Computed values

Crystal, Space group, Case, Theory, Remark, Result
In₅N₂As₃, Imm2, -, MS0, doubtful: it includes the strain energy of another functional's geometry, ΔEf 0.02 eV atom⁻¹
SnZnK₂Se₄, I4̄2m, at the lattice parameters of Tl₂ZnSnSe₄, MS-PBEl, -, theoretical energy gap 2.20 eV
Cu₂AgNi₃, P3m1, -, LDA, -, N(E) within ~0.2 eV of EF 1.073 states/eV per atom; near-EF spin polarization -50.40 %; maximum local spin moment 0.497 μB
Mg2WN3, C2/c, -, HSE06, -, ΔEf -0.76 eV atom⁻¹